According to r2SCAN on HSE06 geometries, Ge on Si's site in α-quartz SiO2 [P3221] (charge -1, spin 1/2, about C1 symmetry, nucleus: O with 1 Si at 1.59 Å and 1 Ge at 1.80 Å, 1.8 Å from the atom with the most spin) (remark: a lower, rearranged state exists; in a test radical the isotropic part was over 25% off the all-electron value) has an isotropic hyperfine parameter a for ¹⁷O of -42.9 MHz and a ¹⁷O anisotropic HFCC A_aniso (A∥ = A_iso + 2A_aniso) of -4.70 MHz.
At the DD-PBE0 on HSE06 geometries level, a Co_{Hf} center in baddeleyite-type hafnium(IV) oxide (charge -2, spin 3/2, about C1 symmetry, nucleus: O with 3 Hf at 2.09 to 2.20 Å and 1 Co at 2.27 Å, 2.27 Å from the atom with the most spin) shows an isotropic hyperfine parameter a for ¹⁷O of -8.58 MHz, a ¹⁷O anisotropic HFCC A_aniso (A∥ = A_iso + 2A_aniso) of -2.36 MHz, an eQV_zz/h at the ¹⁷O nucleus of 0.34 MHz and a spin density integrated over the atom's Voronoi cell of 0.030 electrons.